Calculated properties

r2SCAN ΔSCF on r2SCAN+rVV10 geometries gives a surface Mg atom (bonded to 5 O, and to O of the adsorbate; 0.1 Å above the adsorbate-free surface's top heavy atom; one of 2 alike) beside reacted hexafluoroacetylacetone (enol) (split into C5HF6O2 (on Mg) and H (on O)) on pristine MgO (100) facet (at a coverage of 0.71/nm²) (remark: its lab check passed, but had no case like this; other products may be lower) a ΔBE(Mg 2p3/2) vs. the substrate peak of 0.87 eV, an initial-state term of ΔEB(Mg 2p3/2) relative to the substrate line of 0.66 eV and a Mg 2p3/2 final-state shift vs. the substrate line of 0.21 eV.